First-principles data

## RhIrTa2Te4 (space group P-1)
r2SCAN+rVV10 results
volume per atom: 24.2 Å3/atom

## AuPd2Se6 (space group R-3), neutral missing Se atom (VSe), Se-rich growth conditions
r2SCAN+rVV10 results
formation energy E_f: 0.76 eV

## Zr2CCl2 (space group P-3m1)
r2SCAN results
net magnetic moment μ: 0.00 μ_B/atom

## Hg3AgPd4 (101) (space group Cmmm)
r2SCAN results
specific surface energy: 0.99 J/m2

## SnYS2I (space group Pnma)
r2SCAN+rVV10 results
formation enthalpy: -1.40 eV atom⁻¹

## Al7CuAg7BTe16 (121) (space group P2)
r2SCAN results
specific surface energy: 0.28 J/m2

## Ag2CsI3 (space group P21)
r2SCAN results
net magnetic moment μ: 0.00 μ_B/atom

## sodium molybdate (space group Fd-3m)
r2SCAN+rVV10 results
G: 36 GPa
Young's modulus E: 90 GPa

## cobalt(II) telluride (space group P4/nmm)
r2SCAN+rVV10 results
compression modulus: 31 GPa

## KNaBi2Se4 (space group P2/m)
r2SCAN+rVV10 results
net magnetic moment μ: 0.00 μ_B/atom

## yttrium(III) telluride (space group C2/m)
r2SCAN+D4 results
formation enthalpy: -1.64 eV atom⁻¹

## CdSr2S3 (001) (space group Pnma)
r2SCAN+rVV10 results
specific surface energy: 0.58 J/m2

## Ti9Al2Ni4O25 (space group P21/m)
r2SCAN+U results
calculated electronic band gap: 2.75 eV

## Au2GeP3 (space group Pc)
r2SCAN results
net magnetic moment μ: 0.00 μ_B/atom

## Ba2Sr2Hf3Nb4O15 (space group P4/mmm), (001) surface, another cut
r2SCAN results
specific surface energy: 1.19 J/m2

## chalcopyrite cadmium tin phosphide (100)
r2SCAN results
specific surface energy: 0.72 J/m2

## Mo3As4 (space group P63/m)
r2SCAN+rVV10 results
formation enthalpy: -0.24 eV atom⁻¹

## TaAc2LiO6 (space group R-3)
PBE0 results
calculated direct band gap: 6.70 eV
bandgap calculated with spin–orbit coupling (SOC): 6.61 eV
calculated density: 9.25 g cm⁻³

## Cu3Mg (11-20) (space group R-3m)
r2SCAN results
specific surface energy: 1.42 J/m2

## Ta2LaO6 (110) (space group C2/m)
r2SCAN results
work function φ: 3.13 eV

## In2PdRh (110) (space group Fm-3m)
r2SCAN results
remark: on (110), next to Rh
kinetic barrier to dissociation of surface-bound H2 with the r2SCAN meta-GGA: 0.02 eV
energy of the H2 dissociation transition state with the r2SCAN functional: -0.18 eV

## CrAl3O6 (space group P21/m)
r2SCAN+U results
dominant facet family's share of the equilibrium crystal shape (ECS) area: 47 %

## Ti5Li4O12 (space group Imma)
HSE06 results
net magnetic moment μ: 0.00 μ_B/atom

## NiZr2N2Se2 (space group R-3m), (0001) surface, slab: large
r2SCAN results
ΔE_H* (r2SCAN): 0.16 eV
*OH adsorption energy ΔE from r2SCAN: -0.18 eV
difference in adsorption energy (H minus OH) at the r2SCAN level: 0.34 eV

## BeSi4O9 (space group C2)
a search for surface states (r2SCAN) results
calculated extension of empty surface states into the gap from the conduction band edge: 0.11 eV
calculated extent of occupied surface states into the band gap: 0.03 eV
calculated energy range of the band gap covered by surface states: 0.14 eV

## Sb3AsO6 (space group P-1), (110) surface, against: water
r2SCAN+rVV10 results
E_vac − E_VBM (semilocal DFT): 5.37 eV
electron affinity at the semilocal level: 2.80 eV

## ZrHfC (space group R3m)
r2SCAN results
net magnetic moment μ: 0.00 μ_B/atom

## AuZnAgSiS4 (space group I-4)
r2SCAN+rVV10 results
net magnetic moment μ: 0.00 μ_B/atom

## orthorhombic epsilon-gallium oxide
HSE06 results
calculated direct band gap: 4.28 eV
observed: smallest direct gap 5.0 eV (ε (κ))

## Ni5Ac (space group P6/mmm)
r2SCAN results
calculated density: 9.89 g cm⁻³
energy above the convex hull of competing phases: -25 meV atom⁻¹
crystal binding energy relative to isolated atoms: 4.62 eV atom⁻¹
Fermi-level density of states: 0.73 per eV per atom

## nickel metavanadate (space group P-1)
r2SCAN+U results
formation enthalpy: -2.11 eV atom⁻¹

## PbHgCd4O10B2 (space group Pnma)
r2SCAN results
G: 36 GPa
Young's modulus E: 99 GPa